Simulation summary

According to rev-vdW-DF2, CH3 on Ru(0001) with 0.6 p-cymene nm⁻² preadsorbed (1.59 nm² cell, cymene: p-cymene) has a smallest bond length between C of the adsorbate and Ru of the surface of 2.27 Å and a length of the C–H bond in the adsorbed state of 1.12 Å.
According to rev-vdW-DF2, C_ad on the Al-terminated RuAl(100) slab already bearing 11.2 CO adsorbates per nm² (1.07 nm² cell) (remark: an adsorbed state may be short-lived) has a smallest bond length between C of the adsorbate and Ru of the surface of 1.92 Å and a smallest bond length between C of the adsorbate and Al of the surface of 1.94 Å.